Simulation summary

## InBNSb in #156, Si-for-N substitution, (0001) biaxial strain ε∥ = -1.2% (ordered-cell indexing), 25% Si
DFT (PBEsol) results
unit cell dimension a: 3.555 Å
unit-cell edge length c: 6.394 Å
d_avg (doped site to nearest atom): 1.946 Å
volumetric strain based on volume per atom: 4.031 %